Calculated properties

We ran DFT (PBEsol) on CuInAl3GaO8 [R3m] (biaxially strained by -1% in the (0001) plane) and found that its lowest optical phonon at the zone centre (negative if imaginary) is 85.79 cm⁻¹.

We ran DFT (PBEsol) on Nb2Ru3Co [R-3m] and found that its lowest optical phonon at the zone centre (negative if imaginary) is -126.0 cm⁻¹.

When Sc2ZnSnO6 [R3] is calculated with LDA+U, the lowest optical phonon at the zone centre (negative if imaginary) is 130.9 cm⁻¹, the mean electronic relative permittivity is 4.670, the long-wavelength refractive index (mean over directions) is 2.161 and the birefringence (extraordinary less ordinary index) is -0.060.

When Zr4RuCu [Cmmm] (biaxially strained by +0.5% in the (100) plane) is calculated with PET-OMAD-S (machine-learned potential), the lowest optical phonon at the zone centre (negative if imaginary) is 92.32 cm⁻¹.

We ran DFT (PBEsol) on PtRh2Cu [Cmmm] and found that its lowest optical phonon at the zone centre (negative if imaginary) is 92.83 cm⁻¹.

When Ir3In2Al [P4/mmm] (biaxially strained by +2.4% in the (001) plane) is calculated with r2SCAN meta-GGA, the lowest optical phonon at the zone centre (negative if imaginary) is 63.21 cm⁻¹.

We ran DFT (PBEsol) on ordered AgZnAl0.5Ga0.5S3 [P1] and found that its lowest optical phonon at the zone centre (negative if imaginary) is 46.04 cm⁻¹.

We ran HSE06 hybrid DFT on K3Mg2BiO6 [C2/m] and found that its lowest optical phonon at the zone centre (negative if imaginary) is 109.5 cm⁻¹.

We ran SevenNet-l3i5 (machine-learned potential) on LaNi2In [R-3m] and found that its lowest optical phonon at the zone centre (negative if imaginary) is 78.74 cm⁻¹.

When ordered PbSe0.6Te0.4 [Immm] is calculated with PET-OMat-S (machine-learned potential), the lowest optical phonon at the zone centre (negative if imaginary) is -33.73 cm⁻¹.

We ran HSE06 hybrid DFT on Ca2CuAuO4 [P4/mmm] and found that its lowest optical phonon at the zone centre (negative if imaginary) is -114.4 cm⁻¹.

We ran DFT (PBEsol) on wurtzite Si0.5Ge0.5 and found that its lowest optical phonon at the zone centre (negative if imaginary) is 66.06 cm⁻¹.

When YRuIr [Imma] (-1.5% biaxial strain in the (001) plane) is calculated with r2SCAN meta-GGA, the lowest optical phonon at the zone centre (negative if imaginary) is 77.55 cm⁻¹.

We ran DFT (PBEsol) on VSe [P-6m2] and found that its lowest optical phonon at the zone centre (negative if imaginary) is 304.1 cm⁻¹, its resistivity from phonons at 300 K (in the basal plane) is 23.49 μΩ cm, its resistivity from phonons at 300 K (along c) is 12.93 μΩ cm, its electron-phonon coupling constant λ is 0.245 and its electrons' mean free path at 300 K is 5.758 nm.

We ran r2SCAN meta-GGA on 4H-ZnS (uniaxially strained by -1% along [11-20]) and found that its lowest optical phonon at the zone centre (negative if imaginary) is 56.51 cm⁻¹, its mean electronic relative permittivity is 5.412 and its long-wavelength refractive index (mean over directions) is 2.326. In the lab, unstrained ZnS (phase not stated) shows an electronic permittivity of 5.13 (square of refractive index) and a refractive index of 2.36 (optical region).

We ran PET-OMat-S (machine-learned potential) on In3Al2GaP6 [C2/m] and found that its lowest optical phonon at the zone centre (negative if imaginary) is 53.06 cm⁻¹.

When AuGaSe2 [P42/m] (-1% biaxial strain in the (110) plane) is calculated with HSE06 hybrid DFT, the lowest optical phonon at the zone centre (negative if imaginary) is 44.08 cm⁻¹.

We ran DFT (PBEsol) on ordered InGa0.5Al0.5O3 [P-6m2] (external pressure of 10 GPa) and found that its lowest optical phonon at the zone centre (negative if imaginary) is 89.63 cm⁻¹ and its lattice thermal conductivity along the c axis at 300 K is 27.23 W/(m K).

We ran DFT (PBEsol) on hexagonal Ga2S3 (+2% biaxial strain parallel to (0001), zero out-of-plane strain) and found that its lowest optical phonon at the zone centre (negative if imaginary) is 42.48 cm⁻¹, its mean electronic relative permittivity is 6.085, its long-wavelength refractive index (mean over directions) is 2.467 and its birefringence (extraordinary less ordinary index) is 0.041. Experimentally, unstrained Ga2S3 (β, monoclinic, Cc) has a size of the birefringence of 0.0239 (single crystal). Experimentally, unstrained Ga2S3 (γ, F-43m) has an electronic permittivity of 5.8 (298 K, infrared reflectivity).

We ran DFT (PBEsol) on Cs2Bi2O5 [P1] (uniaxially strained by -1.5% along [100]) and found that its lowest optical phonon at the zone centre (negative if imaginary) is 37.68 cm⁻¹, its mean electronic relative permittivity is 4.527 and its long-wavelength refractive index (mean over directions) is 2.128.

We ran PET-OMAD-S (machine-learned potential) on B4P2AsSb [Pmm2] and found that its lowest optical phonon at the zone centre (negative if imaginary) is 122.7 cm⁻¹, its mean lattice thermal conductivity at 300 K is 154.1 W/(m K) and its mean lattice thermal conductivity at 300 K with a single isotope of each element is 176.8 W/(m K).

When InB3P2Sb2 [Cmm2] is calculated with PET-OMAD-S (machine-learned potential), the lowest optical phonon at the zone centre (negative if imaginary) is -179.4 cm⁻¹.

We ran MACE-MPA-0 (machine-learned potential) on Sc4OSe3 [Cmmm] and found that its lowest optical phonon at the zone centre (negative if imaginary) is 40.33 cm⁻¹.

When Ru2CoAl4 [R-3m] (+2% uniaxial strain along [11-20]) is calculated with r2SCAN meta-GGA, the lowest optical phonon at the zone centre (negative if imaginary) is 98.42 cm⁻¹.